First-principles data

Ag (space group Fm-3m); DFT (r2SCAN); lattice parameter a: 4.105 angstrom; mass per unit volume: 10.36 g cm⁻³; average nearest-neighbor distance: 2.902 angstrom; distance from silver to the closest atom in its first coordination shell: 2.902 angstrom; maximum first-shell Ag–neighbour separation r_max: 2.902 angstrom; vs experimental value: a = 4.09 Å (fcc, 300 K, derived from recommended density), density 10.5 g/cm³ (bulk)
Rb2Cd2SnTe4 (space group C2/m), on the lattice of Cs2Cd2SnTe4; DFT-PBEsol; total (electronic + ionic) dielectric constant: 27.4
Mn2CoSn (space group F-43m), -1% biaxial strain in the (111) plane; DFT-PBEsol (remark: doubtful); volume: 12.8 A^3/atom
As1 Mn2 (space group P4/nmm); optB88-vdW+SOC; computed bandgap: 0.00 eV
Hf2 Hg3 In6 La1 (space group C2/m); DFT (r2SCAN); heat of formation: -0.25 eV per atom
Ga1 Ru1 Sr2 (space group R3m), -0.75% biaxial strain parallel to (0001); WC+SOC; N(E) within ~0.2 eV of E_F: 0.805 states/eV per atom; average Fermi velocity: 3.653 10⁵ m/s
TiMoGeC3 (space group P3m1), -1.6% biaxial strain in the (0001) plane; DFT (r2SCAN); N(E) within ~0.4 eV of E_F: 0.183 states/eV per atom; strain energy E_s: 7.480 meV atom⁻¹; direction-averaged in-plane stress σ_ip (positive for tension): -5.768 GPa
ilmenite-type CaPbO3 (space group R-3); TM; conduction-band effective mass: 0.33 m₀